First-principles data

Compound	Space group	Case	Functional	Remark	D(E) averaged from about 0.4 eV below to about 0.4 eV above E_F [states/eV per atom]
Sc3Ir2NiSn3	P-62m	-	vdW-DF-cx	doubtful	0.319
VB2 (vanadium diboride)	P-3m1	F-for-B substitution (F_B), 1 in 36	OFR2	-	0.414